Computed values

At the r2SCAN+rVV10 level, C7H5Cl3O [P2_1/c] shows a distance to the next valence band of 0.00 eV.

According to DFT (r2SCAN), LaGa3SnS7 [P2_1/c] has a distance to the next valence band of 0.00 eV.

At the DFT (r2SCAN) level, ordered Sr0.25Ca0.75S [Cmmm] shows a distance to the next valence band of 0.00 eV.

According to DFT (r2SCAN), LaHfSbO6 [P312] has a distance to the next valence band of 0.04 eV.

At the DFT (r2SCAN) level, Li2(OH)I [Pnma] shows a distance to the next valence band of 0.00 eV.

At the r2SCAN+rVV10 level, C15H14O4S [P-1] shows a distance to the next valence band of 0.64 eV.

At the DFT (r2SCAN) level, Rb3TlIn2O6 [C2/m] shows a distance to the next valence band of 0.00 eV.

At the DFT (r2SCAN) level, K6BrF5 [C2/m] shows a distance to the next valence band of 0.01 eV.

According to DFT (r2SCAN), SrMgBe2H8 [P-3] has a distance to the next valence band of 0.35 eV.

At the r2SCAN+rVV10 level, Cs4ZnO3 [P2_1/c] shows a distance to the next valence band of 0.00 eV.

At the r2SCAN+rVV10 level, BaYAgSe3 [P2_1/m] shows a distance to the next valence band of 0.20 eV.

According to DFT (r2SCAN), Rb4CdSi2O7 [P-1] has a distance to the next valence band of 0.25 eV.

At the DFT (r2SCAN) level, PtSnO4 [P2/m] shows a distance to the next valence band of 0.91 eV.

According to r2SCAN+rVV10, C14H10CdN2O5 [P2/c] has a distance to the next valence band of 0.00 eV.

According to DFT (r2SCAN), KAl(NH2)4 [C2221] has a distance to the next valence band of 0.07 eV.

At the DFT (r2SCAN) level, NaSr2NpO6 [P2_1/c] shows a distance to the next valence band of 0.00 eV.

According to r2SCAN+rVV10, PI3 (phosphorus triiodide) [P-31m] has a distance to the next valence band of 0.03 eV.

At the r2SCAN+rVV10 level, Cs3SbS3 [P213] shows a distance to the next valence band of 0.00 eV.

According to r2SCAN+rVV10, C11H11N5O4 [P-1] has a distance to the next valence band of 0.02 eV.

According to r2SCAN+rVV10, C4H8CdF4MoN2O4 [P3_221] has a distance to the next valence band of 0.00 eV.

According to r2SCAN+U, Bi4CoAl7O18 [P2] has a distance to the next valence band of 0.02 eV.

At the r2SCAN+rVV10 level, Rb2HfTeS2 [Cmcm] shows a distance to the next valence band of 0.22 eV.

At the DFT (r2SCAN) level, Ba2YHO3 [P4/nmm] shows a distance to the next valence band of 0.00 eV.

At the r2SCAN+rVV10 level, TlCaPO4 [P2_1/m] shows a distance to the next valence band of 0.00 eV.

At the r2SCAN+rVV10 level, C8H13N2O5P [Pc] shows a distance to the next valence band of 0.00 eV.

According to r2SCAN+rVV10, C8H8O2S2 [P-1] has a distance to the next valence band of 0.28 eV.

At the r2SCAN+rVV10 level, PbInCl3 [R-3] shows a distance to the next valence band of 0.85 eV.

At the r2SCAN+rVV10 level, C16H23N3O5 [P1] shows a distance to the next valence band of 0.60 eV.

At the r2SCAN+rVV10 level, C14H32Br6P2Se [P-1] shows a distance to the next valence band of 0.72 eV.

According to DFT (r2SCAN), MgAl2GeO6 [C2/c] has a distance to the next valence band of 0.48 eV.

According to DFT (r2SCAN), CaAl12O19 (calcium hexaaluminate) [P6_3/mmc] has a distance to the next valence band of 0.00 eV.

According to r2SCAN+rVV10, Cs2RbSr2Br7 [I4/mmm] has a distance to the next valence band of 0.00 eV.